Computed values

P6₃/mmc La(0001) deposited on P2₁/c La₂SiO₅(101̄)
functional: r2SCAN+rVV10 with HSE06 band edges
remark: this method failed a lab check: a barrier's change between two metals on one substrate
electron barrier: 1.49 eV
hole barrier: 4.75 eV

P3̄m1 MgBe₂N₂(101̄1)/Pm3̄m CsPbCl₃(100) interface
functional: r2SCAN+rVV10 with HSE06 band edges
valence offset (film less substrate): 0.516 eV
conduction offset (film less substrate): 4.39 eV

Pnma YScO3(110) on Pnnm FeP2(010)
functional: r2SCAN+rVV10 with HSE06 band edges
valence offset (film less substrate): -2.66 eV
conduction offset (film less substrate): 2.02 eV

Fe₃Sc₂Si in P6₃/mmc, no. 194, (101̄2) surface
functional: r2SCAN meta-GGA
surface energy: 2.01 J/m²

P2₁/m HfSe₃(001) grown on Fd3̄m C(111)
functional: r2SCAN+rVV10
shortest distance across: 1.99 Å

Cmc2₁ Ag₂GeS₃(100) grown on Cmce BaB₂Se₆(001)
functional: r2SCAN+rVV10
work of separation: 0.245 J/m²
shortest distance across: 3.25 Å
interface dipole: 0.170 eV

SrFI on MoTeSe
functional: HSE06 with r2SCAN's spin-orbit shift
theoretical lower sheet's gap: 1.59 eV
theoretical upper sheet's gap: 5.42 eV

Ir(111) on a LaAlO₃(112̄0) substrate
functional: r2SCAN+rVV10
spacing: 2.03 Å